First-principles data

| Formula | Space group | System | Functional | Cell volume per atom [Å³ per atom] |
|---|---|---|---|---|
| Hg3SnTe3S | Cm | - | r²SCAN | 28.5 |
| VRe8 intermetallic | I4/mmm | - | vdW-DF2 | 15.7 |
| γ-nitrogen (N) | - | - | rev-vdW-DF2 | 20.4 |
| In5PAs4 | Imm2 | (100) biaxial strain, ε = +1.5% | r²SCAN | 28.5 |